{"formula": "ordered Sc0.75Al0.25N(11-20)", "sg": "R-3m, No. 166", "case": "4.6 Å thin film", "xc": "r2SCAN", "surface energy [J/m2]": 3.2}